Simulation summary

At the LAK on r2SCAN geometries level, a Ga atom (bonded to 5 O; 3.66 Å from the defect) at an O vacancy (charge 0; the missing O was bonded to 1 In and 3 Zn; nearest metals In at 1.4 Å, Zn at 1.7 Å, Zn at 2.1 Å, Zn at 2.4 Å and Ga at 3.7 Å) in InGaZnO₄ (amorphous, quench rate = 270 K/ps) (remark: such values missed their lab check; a learned potential made the glass; the sign means little, as η is near 1) shows a C_Q (e²qQ/h) of ⁷¹Ga of 15.3 MHz.

According to transition-state theory on optB88-vdW//r2SCAN+rVV10, an inhibitor layer of pyridine (bound by pyridine → pyridine*) on a-SiO₂ slab with 4.1 surface OH per nm² (1.45 nm² cell, 0.7 molecules per nm²) (remark: r2SCAN+rVV10 missed its lab check on layers' densities and losses; one patch of a glass that a learned potential made; the slab has a lower form; this layer may not form) has a log10 of the molecular desorption rate constant in s⁻¹ at 150 °C of 2.0, a log10 of the molecular desorption rate constant in s⁻¹ at 250 °C of 4.9, a log10 of the molecular desorption rate constant in s⁻¹ at 350 °C of 6.8 and a log10 of the molecular desorption rate constant in s⁻¹ at 450 °C of 8.1.